Computed values

[rVV10] In9Ga3SbSe11 [P3], far pair: pair binding energy (negative = bound) = -0.146 eV
[r2SCAN meta-GGA] Ta2W4Mo intermetallic [Cm], (010) surface, 9.0 Å film: DOS near EF (about ±0.2 eV) = 0.665 states/eV per atom
[HSE06 hybrid DFT] YTaN2 [Pnma], (010) surface, 8.0 Å film: DOS near EF (about ±0.2 eV) = 0.263 states/eV per atom
[optPBE-vdW] UBN [Cmcm] (remark: doubtful: it includes the strain energy of another functional's geometry): formation energy = -1.17 eV/atom
[HSE06 hybrid DFT] chalcopyrite AISe [I-42d], Ag-site Si (Si_Ag), 1 in 10 (remark: doubtful: the k-mesh, or the interpolation on it, may be too coarse): calculated max. energy gap near EF = 0.821 eV; vs observed: undoped AgInSe2 (chalcopyrite, I-42d): band gap 1.24 eV
[r2SCAN meta-GGA] Ca2Cu2Ga intermetallic [C2/c], (010) surface, 11.1 Å film: surface energy per unit area = 0.91 J m-2
[r2SCAN meta-GGA] LaRh2P2 (lanthanum rhodium phosphide) [P4/nmm]: DOS near EF (about ±0.4 eV) = 0.503 states/eV per atom
[r2SCAN+rVV10+SOC] Pb8S5Se3 [Pm], S-site Cl (Cl_S) (site 2 of 5), 1 in 10 (remark: doubtful: it includes the strain energy of another functional's geometry): substitution energy = -0.45 eV
[HSE06 hybrid DFT] B6As5Sb [Pm], neutral As vacancy (V_As) (site 4 of 5), 48-atom cell, from the pure elements (remark: doubtful: it includes the strain energy of another functional's geometry): energy of formation = 6.42 eV
[DFT (PBEsol)] Pt2AgB (platinum silver boride) [R3m], (11-20) surface, 9.1 Å film: workfunction = 5.00 eV
[DFT (PBEsol)] Ca2Zn2S3O [Pmm2]: cell volume per atom = 17.5 Å3/atom
[mBEEF] Pd7SnP2Te2 [I4/mmm], Te-site As (As_Te), 1 in 4 (remark: doubtful: it includes the strain energy of another functional's geometry): substitution energy = 0.58 eV